{"compound": "TmPdH3", "space_group": "Pm-3m", "method": "r2SCAN meta-GGA", "remark": "4f moments left out", "net spin moment [μ_B/atom]": 0.0}
{"compound": "ScCu2", "space_group": "I4/mmm", "method": "r2SCAN meta-GGA", "net spin moment [μ_B/atom]": 0.0}
{"compound": "K2LiCuS2", "space_group": "P-4m2", "method": "r2SCAN meta-GGA", "net spin moment [μ_B/atom]": 0.0}
{"compound": "ZrMoPd6", "space_group": "P63/mmc", "method": "r2SCAN meta-GGA", "net spin moment [μ_B/atom]": 0.3}
{"compound": "TiAl9", "space_group": "Cmmm", "method": "DFT (PBE)", "net spin moment [μ_B/atom]": 0.0}
{"compound": "Fe2O(AsO4)", "space_group": "Pnma", "method": "r2SCAN+U", "net spin moment [μ_B/atom]": 0.0}
{"compound": "Li3Sr5Ag", "space_group": "I4mm", "method": "DFT (PBE)", "net spin moment [μ_B/atom]": 0.0}
{"compound": "Cs2BeMn2Te4", "space_group": "Ibam", "method": "r2SCAN+rVV10", "net spin moment [μ_B/atom]": 0.0}
{"compound": "LiCuAl2S4", "space_group": "I-4", "method": "DFT (PBE)", "net spin moment [μ_B/atom]": 0.0}
{"compound": "Ca4Gd3At17", "space_group": "P1", "method": "r2SCAN meta-GGA", "remark": "the magnetic order is undecided", "net spin moment [μ_B/atom]": 0.9}
{"compound": "TiVMo2O6", "space_group": "R3", "method": "r2SCAN meta-GGA", "net spin moment [μ_B/atom]": 0.0}
{"compound": "Li3Sb5O13", "space_group": "P1", "method": "r2SCAN meta-GGA", "net spin moment [μ_B/atom]": 0.0}
{"compound": "LaRhPtGa3", "space_group": "P-6m2", "method": "DFT (PBE)", "net spin moment [μ_B/atom]": 0.0}
{"compound": "NaPdCrF6", "space_group": "P4_2nm", "method": "r2SCAN+U", "net spin moment [μ_B/atom]": 0.1}
{"compound": "Zr4CdGa2", "space_group": "Cmmm", "method": "r2SCAN meta-GGA", "net spin moment [μ_B/atom]": 0.0}
{"compound": "Li3FeF5", "space_group": "I4_1", "method": "r2SCAN+U", "remark": "the magnetic order is undecided", "net spin moment [μ_B/atom]": 0.4}
{"compound": "BaZn2Ge2O7", "space_group": "Cmcm", "method": "r2SCAN meta-GGA", "net spin moment [μ_B/atom]": 0.0}
{"compound": "VMnB8", "space_group": "P2_12_12", "method": "DFT (PBE)", "net spin moment [μ_B/atom]": 0.0}
{"compound": "LiBH2S", "space_group": "Cmme", "method": "r2SCAN meta-GGA", "net spin moment [μ_B/atom]": 0.0}
{"compound": "BaPtSn2Bi", "space_group": "I4mm", "method": "r2SCAN meta-GGA", "net spin moment [μ_B/atom]": 0.0}
{"compound": "B2 potassium fluoride", "method": "r2SCAN meta-GGA", "net spin moment [μ_B/atom]": 0.0}
{"compound": "Sr2FeO4", "space_group": "I4/mmm", "method": "r2SCAN meta-GGA", "remark": "the magnetic order is undecided", "net spin moment [μ_B/atom]": 0.5}
{"compound": "AcCuSn", "space_group": "I41md", "method": "r2SCAN meta-GGA", "net spin moment [μ_B/atom]": 0.0}
{"compound": "Mg5GeAs2", "space_group": "R-3m", "method": "r2SCAN+rVV10", "net spin moment [μ_B/atom]": 0.0}